First-principles data

## ferroelectric orthorhombic hafnium(IV) oxide, point defect Mg_Hf, net spin 1 μB at charge -1 and 0 μB at charge -2
DD-r2SCAN results
remark: one charge is never the lowest (negative U); the carrier changes its orbital on the way; such barriers missed their lab check, and real ones can be far lower
Marcus barrier for hole capture in charge state -2: 0.01 eV

## fluorinated alpha-Al₂O₃(0001), 15.3 F/nm², ligand transfer F* + Al(CH3)3 → CH3* + AlF(CH3)2, which hands CH3 to a top Al atom (originally bonded to 3 O and 3 F; already with 1 CH3 in place of as many F), 1.37 nm² cell
ωB97M-V//r2SCAN+rVV10 results
remark: r2SCAN+rVV10 missed its lab check on barriers; a surface atom is also pulled from its site; other bonds change too
activation energy from the adsorbed state: 2.03 eV
energy of the TS referenced to the separated reactants: 1.55 eV
barrier for the reverse step, starting from the adsorbed products: 1.31 eV

## amorphous In-Zn oxide (In:Zn = 1:2), O atom (bonded to 2 In and 2 Zn; 2.52 Å from the defect) at an O vacancy holding one H (charge +1; as H on metal; the missing O was bonded to 1 In and 3 Zn; nearest metals Zn at 1.9 Å, Zn at 2.0 Å, In at 2.3 Å, Zn at 2.6 Å and Zn at 3.4 Å)
r2SCAN results
remark: not checked against measurements; a learned potential made the glass; without the cell's charged background, about 0.2 eV higher per unit of positive charge; with the core hole its sign may differ
initial-state O 1s core-level shift (CLS) from the mean O binding energy in the defect-free film: 0.40 eV
initial-state O 1s core-level binding energy shift relative to the same atom in the defect-free structure: 0.20 eV

## RhCl adsorbed on Si-terminated MnP-type RhSi(011) (axes b < a < c) precovered with 7.6 Cl per nm², 1.58 nm² cell
r2SCAN+rVV10//rev-vdW-DF2 results
remark: the same calculation in rev-vdW-DF2 missed its lab check on clean surfaces; the surface itself rearranges; the layer rearranges into a higher form than its reference, and a lower one may exist
formation energy, ΔE_form, using solid Rh, HCl gas and H₂ gas as references: 0.20 eV